First-principles data

With r2SCAN, we obtain for Y2WO6 (yttrium tungsten oxide) (space group P2_12_12_1, no. 19) a B_0 of 148 GPa. With r2SCAN, we obtain for Y3HfFe8 intermetallic (space group R3m, no. 160) a B_0 of 113 GPa. Calculations on MgZrInAl intermetallic (space group Pmmm, no. 47) with r2SCAN yield a B_0 of 87 GPa. With r2SCAN, we obtain for CoPt3 intermetallic (space group I4/mmm, no. 139) a B_0 of 243 GPa. With r²SCAN+rVV10, we obtain for Y3Bi2Sb (yttrium bismuth antimonide) (space group P-3m1, no. 164) a B_0 of 62 GPa. With r2SCAN, we obtain for MgNi4Si2 (magnesium nickel silicide) (space group I4/mcm, no. 140) a B_0 of 171 GPa. With r²SCAN+rVV10, we obtain for BiSeBr (space group Pnma, no. 62) a B_0 of 22 GPa. With r2SCAN, we obtain for NbVMo6 (space group P4/mmm) a B_0 of 252 GPa.